Calculations on rhombohedral AuIn₂Sn₂Sb (R3m) with DFT-LDA (remark: doubtful: it includes the strain energy of another functional's geometry) yield a formation energy from the elements of -0.04 eV/atom.

With PBE+U, we obtain for orthorhombic Na₂VWO₆ (Pnn2) a formation energy from the elements of -2.30 eV/atom.

Calculations on rhombohedral Si₂C₃ (R3m) with PET-MAD-S 1.6 (machine-learned potential) yield a formation energy from the elements of 0.40 eV/atom.

With GGA-PBE, we obtain for TiPtTe4 (P2/m) (remark: doubtful: it includes the strain energy of another functional's geometry) a formation energy from the elements of -0.52 eV/atom.

With DFT-LDA, we obtain for orthorhombic NbWCN (Pmm2) (remark: doubtful: it includes the strain energy of another functional's geometry) a formation energy from the elements of -0.85 eV/atom.

Calculations on cubic Au₃NbSe₄ (P4̄3m) with PBE+D3(BJ)-ATM yield a formation energy from the elements of -0.25 eV/atom.

Calculations on AlNbO2 (R-3m) with GGA-PBEsol yield a formation energy from the elements of -1.85 eV/atom.

Calculations on hexagonal Nb₃AlC₂ (P6₃/mmc) with rSCAN (remark: doubtful: it includes the strain energy of another functional's geometry) yield a formation energy from the elements of -0.70 eV/atom.

Calculations on trigonal TaMoS₂Se₂ (P3m1) with PBE+D3(BJ) yield a formation energy from the elements of -0.90 eV/atom.

Calculations on hexagonal SrZrTe₃ (P6₃/mmc) with PW91 (remark: doubtful: it includes the strain energy of another functional's geometry) yield a formation energy from the elements of -1.04 eV/atom.

With r²SCAN, we obtain for MoSTe (P-3m1) (remark: doubtful: it includes the strain energy of another functional's geometry) a formation energy from the elements of -0.55 eV/atom.

With MACE-MPA-0 (machine-learned potential), we obtain for tetragonal CuSnO₂ (P4mm) (remark: doubtful: it includes the strain energy of another functional's geometry) a formation energy from the elements of -0.95 eV/atom.

With SevenNet-l3i5 (machine-learned potential), we obtain for rhombohedral ordered Sn₀.₂Si₀.₃Ge₀.₅ (R3m) a formation energy from the elements of 0.05 eV/atom.

With PET-OMAD-S (machine-learned potential), we obtain for trigonal Hf₂ZrC₃ (P3̄m1) a formation energy from the elements of -0.98 eV/atom.

Calculations on monoclinic Ta₃NiSi₄ (Pm) with GGA-PBEsol yield a formation energy from the elements of -0.41 eV/atom.

Calculations on cubic Rb₂RuHgF₆ (Fm3̄m) with vdW-DF-cx (remark: doubtful: it includes the strain energy of another functional's geometry) yield a formation energy from the elements of -2.11 eV/atom.